First-principles data

At the DFT-PBEsol level, Sc at the Hf position (Sc_Hf) in HfGe2 in P3212 (substitution level 1/9) shows a density of states within about 0.4 eV of the Fermi level of 0.402 states/eV per atom.
According to DFT (LDA), IrNiSi4 in R-3m has a density of states within about 0.4 eV of the Fermi level of 0.255 states/eV per atom.
At the DFT-PBEsol level, a (11-20) slab of YNiAl4Ge2 in R-3m (film thickness 10.2 Å) shows a surface energy of 1.4 J/m².
According to SevenNet-0 (machine-learned potential), La2CoPtGe4 in Amm2 has a volume of 20 Å³ per atom.
According to optB88-vdW, Mg5RhAg in P4/mmm has a density of states within about 0.4 eV of the Fermi level of 0.409 states/eV per atom.
According to DFT (LDA), a sheet of InS in R-3m (4 layers thick) has an electron effective mass of 0.18 electron masses.
At the DFT-PBEsol level, a (11-20) slab of Hf10Ga6N in P-31m (film thickness 7.9 Å) shows a density of states within about 0.2 eV of the Fermi level of 0.886 states/eV per atom.
According to WC, a (11-20) slab of In2GaPSb2 in P3m1 (film thickness 4.4 Å) has an electron affinity of 3.6 eV.
According to DFT-PBEsol, a (11-20) film of LaScP2 (roughly 12 angstroms thick, using the ordered phase's crystallographic axes, outermost lanthanum atoms replaced by lutetium) has a density of states within about 0.2 eV of the Fermi level of 0.392 states/eV per atom.
At the DFT-r2SCAN level, InGaAl2B2As6 in Pm shows a formation energy of -0.2 eV per atom.
According to DFT (LDA), a neutral Sn vacancy (2-fold site) in Sn2Ge2STe3 in Pm (32-atom cell, from the pure elements) (remark: doubtful: it includes the strain energy of another functional's geometry) has a formation energy of 1.2 eV.
At the r2SCAN+SOC level, Pb at the Al position (Pb_Al) in Pd3Al in I4/mcm (substitution level 1/8) (remark: doubtful: it includes the strain energy of another functional's geometry) shows a substitution energy of 1.8 eV.
At the DFT-PBEsol level, CaAuAl in P-62m shows a lowest optical phonon at the zone centre (negative if imaginary) of 63.69 cm⁻¹.
At the DFT-HSE06 level, S at the Se position (S_Se) (site 2 of 4) in TaWSe2Te2 in P3m1 (substitution level 1/12) (remark: doubtful: it includes the strain energy of another functional's geometry) shows a substitution energy of -0.3 eV.
At the DFT-PBEsol level, Na2Ge2BiSbTe6 in Cm shows a volume of 29 Å³ per atom.
At the DFT-r2SCAN level, a (001) slab of Fe4PdNi7 in P-1 (film thickness 18.4 Å) shows a density of states within about 0.2 eV of the Fermi level of 0.766 states/eV per atom, a spin polarisation near the Fermi level of -62.77 % and a largest spin moment on one atom of 3.292 μB.